Calculated properties

DFT-r2SCAN run on TiCoNiIr [Pmmm, No. 47] finished: computed energy gap including spin-orbit interaction = 0.00 eV
DFT-r2SCAN run on SrPd₅Sn₃ [Cmcm, No. 63] finished: computed energy gap including spin-orbit interaction = 0.00 eV
DFT-r2SCAN run on Ca₂RhIr₃Sn₄ [P4̄m2, No. 115] finished: computed energy gap including spin-orbit interaction = 0.00 eV
DFT-r2SCAN run on Nb₆RuIr₅ [C2/m, No. 12] finished: computed energy gap including spin-orbit interaction = 0.00 eV
DFT-r2SCAN run on Ni₁₄CuSn [Amm2, No. 38] finished: computed energy gap including spin-orbit interaction = 0.00 eV
DFT-HSE06 run on Y₅SbSe₄ [Immm, No. 71] finished: computed energy gap including spin-orbit interaction = 0.00 eV
DFT-r2SCAN run on Hf₂AuAl₃ [Fmmm, No. 69] finished: computed energy gap including spin-orbit interaction = 0.00 eV
DFT-r2SCAN run on Nb₆MoPt [Pm3̄, No. 200] finished: computed energy gap including spin-orbit interaction = 0.00 eV